DFT results

[HSE06] ordered AlSb0.75As0.25 (P-43m), substitutional B on the As site (BAs), alloy with an ordered atomic arrangement (remark: spin-orbit coupling matters here, and is left out; may be too deep): transition level above valence band (-1/-2) = 0.46 eV, transition level below conduction band (-1/-2) = 0.97 eV
[rev-vdW-DF2//r2SCAN+rVV10] β-Si3N4(0001) with 6.0 NH2 and 6.0 NH per nm², etch step (*N)2SiF2 + HF(g) + HF(g) → (*N)SiF3 + *NH + HF(g) (HF breaking the Si-N back bond, with a second HF as the proton's relay; once the site has reacted with 1 HF; the site also has a dative bond to *NH2), 1.50 nm² cell (remark: r2SCAN+rVV10 missed its lab check on barriers; a barrierless path may exist; a higher saddle may lie on the way; a lower path may exist; the saddle covers only a later part of the step): activation barrier (from the adsorbed state) = 1.26 eV, transition-state energy (relative to the separated reactants) = -0.36 eV
[DD-PBE0 on HSE06 geometries] Ge, substitutional Co dopant (CoGe), at the measured lattice, charge -1, spin 1, about C3v symmetry, nucleus: Co with 4 Ge at 2.36 to 2.39 Å, part of the defect and with the most spin (remark: not checked against measurements; a mean over unlike nuclei or directions; sensitive to the k-mesh; rough, as it's sensitive to the k-mesh): quadrupole coupling eQVzz/h of ⁵⁹Co = 31.7 MHz
[LAK on r2SCAN geometries] InGaZnO4 in the amorphous phase, O atom (bonded to 1 In, 1 Ga and 2 Zn; 2.76 Å from the defect) at an O vacancy with one H 2.3 Å away (charge -1; as H on metal; the missing O was bonded to 3 In and 1 Ga; the metals nearest to the vacant site are In at 1.9 Å, In at 1.9 Å, Ga at 2.1 Å, In at 2.6 Å and Ga at 3.6 Å) (remark: such values missed their lab check; a learned potential made the glass; it may ionize in a larger cell; metals trap two of the electrons, and in HSE06 such forms are almost never as stable as charge +1): quadrupole coupling C_Q of ¹⁷O = 1.43 MHz
[r2SCAN] Ru (Fm-3m), in shear on (111) along [-1-12], other stresses relaxed (remark: past the first instability in r2SCAN): strain energy (at 10.5% shear strain) = 74.5 meV/atom, strain energy (at 14% shear strain) = 134.0 meV/atom, strain energy (at 17.5% shear strain) = 209.0 meV/atom, strain energy (at 21% shear strain) = 296.5 meV/atom, strain energy (at 24.5% shear strain) = 391.7 meV/atom, strain energy (at 26.2% shear strain) = 440.1 meV/atom
[r2SCAN] amorphous oxide with a metal composition of In:Ga:Zn = 2:1:2, In atom (neighbours O at 2.07, 2.16, 2.21 and 2.52 Å; H at 1.76 Å; nearest metal Ga at 3.08 Å; 1.76 Å from the defect) at an O vacancy holding one H (charge +1; as H on metal; the missing O was bonded to 2 In and 1 Zn; nearest metals In at 2.1 Å, Zn at 2.5 Å, Zn at 2.6 Å, In at 2.7 Å and Zn at 3.2 Å) (remark: not checked against measurements; a learned potential made the glass; without the cell's charged background, about 0.2 eV higher per unit of positive charge; with the core hole its sign may differ): initial-state In 1s binding-energy shift (relative to its element's mean in the defect-free film) = 0.44 eV, initial-state In 1s binding-energy shift (relative to the same atom without the defect) = 0.30 eV
[r2SCAN] substitutional hydrogen on an oxygen site (H_O) in amorphous SnO2, q = +1, H–Sn = 1.77 and 2.06 Å, nearest O at 2.63 Å from H (remark: a learned potential made the glass; this method's wavenumbers just missed their lab check): highest harmonic wavenumber of H = 1692 cm-1, Bader charge of H = -0.39 e
[r2SCAN] amorphous Ga-Zn-O with Ga:Zn = 1:1, Ga atom (bonded to 4 O; 3.43 Å from the defect) at interstitial H (charge -1; as a hydroxyl; nearest metals Zn at 2.4 Å, Zn at 2.4 Å, Zn at 2.5 Å, Zn at 2.6 Å and Ga at 2.7 Å) (remark: such values missed their lab check; a learned potential made the glass; metals trap two of the electrons; includes a lasting rearrangement of the glass): quadrupole coupling C_Q of ⁷¹Ga = 34.5 MHz, field-gradient asymmetry η = 0.26
[RPBE] scandium at the Σ13 (431)[-111] symmetric tilt boundary of body-centered cubic Mo, 1 solute atom per 1.01 nm² (remark: only its sign in r2SCAN was checked against measurements): Rice-Wang change in the work of separation per solute atom (negative if embrittling) (solute left where the cleavage finds it) = -0.33 eV
[PBEsol on HSE06 geometries] rutile (O2Ti), substitutional W on the Ti site (WTi), charge 0, spin 1, about Cs symmetry, nucleus: Ti with 6 O at 1.88 to 2.01 Å, 2.89 Å from the atom with the most spin (remark: hardly checked against measurements for such a metal; much of the isotropic part may be the PAW potential's error; the orbital term is left out, and may be large): isotropic ⁴⁷Ti hyperfine coupling a = 1.53 MHz
[PBEsol on HSE06 geometries] HfO2 (Pca21), C-Ti pair (CO–TiHf), charge -1, spin 1/2, on the O site with 3 Hf at a mean 2.10 Å, about C1 symmetry, nucleus: O with 4 Hf at 2.13 to 2.25 Å, 2.86 Å from the atom with the most spin (remark: this charge is never the stable one; the electron may be partly the host's own): isotropic ¹⁷O hyperfine coupling a = -7.52 MHz, axial ¹⁷O hyperfine coupling b (A∥ = a + 2b) = -3.25 MHz, quadrupole coupling eQVzz/h of ¹⁷O = -1.15 MHz, net spin on the atom (in its Voronoi cell) = 0.024 electrons
[B3LYP-D4/C-PCM] W–O bond cleavage in WO2(OH)-OWO2OH (a cluster model of WO3) by H3PO4 in aqueous solution, pathway with the entering group first bound to the metal, at 1 M etchant with 2 more explicit waters (remark: this method missed its lab check; the metal has fewer neighbors than in many solids, so may react far more easily than its film; the metal may hold too few waters; ωB97M-V's barriers on metals are below measured ones; forms with a further bridge, which can be much lower, were left out): Gibbs energy rise at 25 °C (between the two points that set ωB97M-V's barrier) = 11.2 kJ/mol
[ωB97M-V/SMD//B3LYP-D4] the aqueous cleavage of the Ga-P bond of Ga(OH)2(H2O)-PH2 (a cluster model of GaP) by H3PO4, no further explicit waters, etchant at 1 mol/L, a path on which the metal first binds the new group (remark: this method missed its lab check; includes the metal's uptake of water; the metal may hold too few waters): electronic energy of the reactant complex relative to the separated reactants = -92.7 kJ/mol, electronic energy of the first transition state relative to the separated reactants (Ga-O forms and H transfer) = -65.5 kJ/mol, electronic energy of the first intermediate relative to the separated reactants (with the bond whole and a new group other than water on the metal) = -108.1 kJ/mol, electronic energy of the second transition state relative to the separated reactants (3 H transfers) = -28.3 kJ/mol, electronic energy of the second intermediate relative to the separated reactants (with the bond whole and a new group other than water on the metal) = -82.8 kJ/mol, electronic energy of the product complex relative to the separated reactants = -75.4 kJ/mol
[ωB97M-V/SMD//B3LYP-D4 with 12 explicit outer waters] acid dissociation [Pd(C3H2O4)(H2O)2] ⇌ [Pd(C3H2O4)(OH)(H2O)]⁻ + H⁺ in water, ligand, in any protonation state: malonate (remark: this method missed its lab check; the method's mean absolute error on like measurements is 1.6 log units): pKa at 25 °C = 5.7, standard Gibbs energy of reaction at 25 °C = 32.6 kJ/mol
[HSE06] Si, Sb-Si pair (Sb_Si–Si_i), μ_tot(q = 0) = 1 μB, μ_tot(q = -1) = 0 μB (remark: it has rearranged away from the named sites; such barriers missed their lab check, and real ones can be far lower): classical capture barrier from the configuration-coordinate curves (electron capture at charge 0) = 0.88 eV, Marcus capture barrier (electron capture at charge 0) = 0.46 eV
[rev-vdW-DF2] bare (-111)-oriented monoclinic ZrO2 surface, ordered monolayer of the carboxylic acid C13H10O2 (R-COOH → RCOO* + H*, R = biphenyl-4-yl, H* on a surface anion), molecular coverage 4.51 nm⁻², 2 per periodic cell (remark: this kind of calculation missed its lab check; such changes were mostly too negative): change in work function on coating (the step in the vacuum level, with no band bending) = -1.98 eV
[harmonic transition-state theory on r2SCAN+rVV10//rev-vdW-DF2] dissociation of adsorbed N2H4 into 2 adsorbed NH2 on Rh(111) at a Cp precoverage of 1.3 nm⁻², simulation cell of 1.57 nm² in the surface plane (remark: the same calculation in rev-vdW-DF2 missed its lab check on clean surfaces' barriers; any barrier to entering the layer is left out; the slab's lower magnetic state isn't used): log10 of the reaction probability per collision from the gas (300 °C, if the layer doesn't block it) = 0.0
[HSE06 on r2SCAN geometries] amorphous oxide with a metal composition of In:Ga:Zn = 5:1:6, O atom (bonded to 2 In and 2 Zn at 2.06 to 2.20 Å), quenched sample no. 5, free of defects (remark: such values missed their lab check; a learned potential made the glass): quadrupole coupling C_Q of ¹⁷O = 5.25 MHz
[PBEsol on HSE06 geometries] AlN, Ca-Zn pair (CaAl–ZnAl), charge -1, spin 1/2, about Cs symmetry, nucleus: N with 3 Al at 1.84 to 1.86 Å and 1 Zn at 1.99 Å, 3.08 Å from the atom with the most spin, mean of 2 alike: isotropic ¹⁴N hyperfine coupling a = 1.71 MHz, axial ¹⁴N hyperfine coupling b (A∥ = a + 2b) = 2.40 MHz, quadrupole coupling eQVzz/h of ¹⁴N = 0.84 MHz, net spin on the atom (in its Voronoi cell) = 0.046 electrons
[PBEsol] C at the bcc W Σ11 (332)[1-10] symmetric tilt boundary, 1 solute atom per 0.94 nm² (remark: only its sign in r2SCAN was checked against measurements): Rice-Wang change in the work of separation per solute atom (negative if embrittling) (solute left where the cleavage finds it) = 0.79 eV
[LC-ωPBE-D3(BJ)/SMD//B3LYP-D4] Ge-Ge bond-breaking attack of NH2O⁻(aq) on the GeH(OH)2-GeH3 cluster model of germanium, extra explicit waters: 3, etchant: 1 M, mechanism: associative (remark: this method missed its lab check; no saddle was found, so a constrained structure stands in for it): Gibbs energy of the first transition state relative to the separated reactants (Ge-O forms, 25 °C) = 21.6 kJ/mol
[r2SCAN] In2O3 in the amorphous phase, O atom (bonded to 4 In at 2.21 to 2.38 Å), quenched sample no. 6, free of defects (remark: such values missed their lab check; a learned potential made the glass): quadrupole coupling C_Q of ¹⁷O = 2.91 MHz, field-gradient asymmetry η = 0.49
[optB86b-vdW on r2SCAN geometries] CHf (Fm-3m), Os diffusing by the vacancy mechanism, C-site substitutional–vacancy pair, vacancy also on the C site (remark: the same calculation in r2SCAN missed its lab check): activation energy of diffusion at a fixed vacancy concentration = 2.14 eV
[HSE06 ΔSCF on r2SCAN+rVV10 geometries] clean Cu2O(111) slab, C atom (in C2F3O2; bonded to 3 F and C) of reacted CF3COOH (split into C2F3O2 (on Cu) and H (on O)), surface coverage 0.81 nm⁻² (remark: its lab check passed, but had no case like this; another termination may be more stable; the surface is metastable, as it has a lower form; includes a rearrangement of the slab; other products may be lower; less sure, as electrons probably drifted into a level that the hole pulls down): core-level C 1s binding energy (from the vacuum level of the adsorbate-free surface, calibrated to one measured line) = 297.32 eV
[ωB97M-V//ωB97X-D3(BJ)] gas-phase ion-pair formation e⁻ + CrO2(OH)(OtBu) → CrO(OH)(OtBu)⁺ + O⁻ + e⁻ (remark: not checked against measurements; the double hybrid and the other functionals disagree): thermochemical threshold energy at 0 K = 11.13 eV
[r2SCAN] TaC (Fm-3m), Fe migration by the vacancy mechanism, on C's site, paired with a vacancy of C (remark: not checked against measurements): solute-vacancy binding energy (positive if they attract) = 0.08 eV
[r2SCAN] interstitial hydrogen in amorphous indium tin zinc oxide (In:Sn:Zn = 4:1:1), defect charge -1, H bridging Zn and In at 1.66 and 1.85 Å respectively, H to nearest O 2.51 Å (remark: a learned potential made the glass; this method's wavenumbers just missed their lab check): highest harmonic wavenumber of H = 1803 cm-1, Bader charge of H = -0.44 e
[r2SCAN ΔSCF on r2SCAN+rVV10 geometries] uncovered (110) face of tantalum, C atom (in CH3; bonded to 3 H, and to 3 Ta of the surface) of reacted AlMe3 (split into C2H5Al (on Ta), H (on Ta) and CH3 (on Ta)), surface coverage 0.81 nm⁻² (remark: its lab check passed, but had no case like this; other products may be lower): core-level C 1s binding energy (from the Fermi level, calibrated to one measured line) = 284.11 eV
[LC-ωPBE-D3(BJ)/SMD//B3LYP-D4] the aqueous cleavage of the Si-N bond of Si(OSiH3)3-NHSiH3 (a cluster model of silicon oxynitride) by two HF, 3 further explicit waters, etchant at 1 mol/L, its parts already together, associative path (remark: this method missed its lab check): Gibbs energy of the reactant complex relative to the separated reactants (25 °C) = 32.6 kJ/mol, Gibbs energy of the first transition state relative to the separated reactants (Si-F forms, 25 °C) = 49.0 kJ/mol, Gibbs energy of the intermediate relative to the separated reactants (adduct, 25 °C) = 6.2 kJ/mol, Gibbs energy of the second transition state relative to the separated reactants (Si-N breaks, 25 °C) = 22.9 kJ/mol, Gibbs energy of the product complex relative to the separated reactants (25 °C) = -31.8 kJ/mol
[HSE06 on r2SCAN geometries] amorphous In-Zn oxide (In:Zn = 5:1), O atom (bonded to 3 In; 3.46 Å from the defect) at interstitial H (charge +1; as a hydroxyl; nearest metals In at 2.6 Å, In at 2.8 Å, In at 2.9 Å, In at 2.9 Å and In at 3.1 Å) (remark: such values missed their lab check; a learned potential made the glass): quadrupole coupling C_Q of ¹⁷O = 5.45 MHz
[HSE06] AsGa, substitutional Pt on the Ga site (PtGa), ground-state structure at each charge state q (remark: the spin is unsure): lowest principal value of the elastic dipole (positive if it expands the crystal) (charge -1, Fermi level at the valence band top) = -3.0 eV, middle principal value of the elastic dipole (positive if it expands the crystal) (charge -1, Fermi level at the valence band top) = -2.4 eV, highest principal value of the elastic dipole (positive if it expands the crystal) (charge -1, Fermi level at the valence band top) = 4.6 eV
[r2SCAN+rVV10] pseudomorphic Cu overlayer on clean cubic TaN(100) (remark: this method missed its lab check on wetting; depends on the slab's thickness, as the crystal is unstable; includes a change of the substrate itself; a soft, vacancy-free slab, unlike the real crystal): energy per atom to add monolayer 2 from the unstrained bulk metal = -0.49 eV